{"compound": "vapor-phase ligand metathesis of WHF₅ with SiH₄ giving WH₂F₄ and SiH₃F", "method": "ωB97X-D3(BJ)", "W-H distance (new bond in the first product) [Å]": 1.67, "W-H Mayer bond order (new bond in the first product)": 0.94, "Hirshfeld charge on the W in the first product [e]": 0.83, "Si-F distance (new bond in the second product) [Å]": 1.61, "Si-F Mayer bond order (new bond in the second product)": 1.06, "Hirshfeld charge on the Si in the second product [e]": 0.43}
{"compound": "reactant complex of the gas-phase abstraction WH2Cp2 + Br → WHCp2 + HBr", "system": "in the doublet electronic state", "method": "ωB97X-D3(BJ)", "W-H distance (bond that the reaction breaks) [Å]": 1.69, "W-H Mayer bond order (bond that the reaction breaks)": 0.87, "Br-H distance (bond that the reaction forms) [Å]": 2.71, "Br-H Mayer bond order (bond that the reaction forms)": 0.00}
{"compound": "gas-phase ligand exchange WH2Cp2 + Al(C2H5)3 → WH(C2H5)Cp2 + AlH(C2H5)2", "method": "ωB97X-D3(BJ)", "W-H distance (reacting bond in the first reactant) [Å]": 1.70, "W-H Mayer bond order (reacting bond in the first reactant)": 0.90, "Hirshfeld charge on the W in the first reactant [e]": 0.17, "Al-C distance (reacting bond in the second reactant) [Å]": 1.96, "Al-C Mayer bond order (reacting bond in the second reactant)": 1.03, "Hirshfeld charge on the Al in the second reactant [e]": 0.57}